First-principles data

monoclinic UFrI6 (space group C2) by r2SCAN+U => formation energy -1.10 eV per atom
Mg2InGa9 (space group P4/mmm) by r²SCAN => formation energy 0.02 eV per atom
Mg3PdCu (space group Cmcm) by r²SCAN => formation energy -0.33 eV per atom
triclinic SrZrP2O8 (space group P-1) by r²SCAN => formation energy -3.06 eV per atom
triclinic MoTlH2Br8 (space group P-1) by r2SCAN+U+rVV10 => formation energy -0.49 eV per atom
GaCmO3 (space group Pnma) by r²SCAN => formation energy -2.83 eV per atom
monoclinic OsRuP4 (space group P2/m) by r²SCAN => formation energy -0.65 eV per atom
tetragonal In8AuCa2 (space group P4/mmm) by r²SCAN => formation energy -0.37 eV per atom